Q: What does GAM give for tetragonal Zr5Ni2Ag in P-4m2, tetragonal?
A: The ΔH_f is 0.09 eV per atom.

Q: What does r²SCAN+rVV10 give for HfSnPt2S8 in C2/m?
A: The ΔH_f is -0.83 eV per atom.

Task: estimate the TM result for orthorhombic Sc2Al6AsP3 in Amm2, orthorhombic (remark: doubtful: it includes the strain energy of another functional's geometry).
Answer: ΔH_f -0.34 eV per atom

Task: estimate the rev-vdW-DF2 result for monoclinic LiH2I in P2_1/m, monoclinic.
Answer: ΔH_f -0.72 eV per atom

Task: estimate the DFT-HSE06 result for rhombohedral NiCo2TiO6 in R3, rhombohedral.
Answer: ΔH_f -1.88 eV per atom

Task: estimate the SevenNet-0 (machine-learned potential) result for Ni4AgSn in C2/m.
Answer: ΔH_f 0.02 eV per atom

Q: What does DFT-PBEsol give for monoclinic MoZrW2C4 in P2/m, monoclinic?
A: The ΔH_f is -0.17 eV per atom.

Task: estimate the OFR2 result for rhombohedral TcAgF6 in R-3, rhombohedral (remark: doubtful: it includes the strain energy of another functional's geometry).
Answer: ΔH_f -1.77 eV per atom

Q: What does DFT-PBEsol give for tetragonal BaPdSn3 in I4mm, tetragonal?
A: The ΔH_f is -0.71 eV per atom.

Q: What does DFT-PBEsol give for tetragonal Fe2ZnAl in I4/mmm, tetragonal (FM)?
A: The ΔH_f is -0.13 eV per atom.

Q: What does RPA@r²SCAN give for HfPoSe4 in P2/m?
A: The ΔH_f is -0.77 eV per atom.

Q: What does PET-OMat-S (machine-learned potential) give for tetragonal DyMnSb2 in P4/nmm, tetragonal?
A: The ΔH_f is -0.52 eV per atom.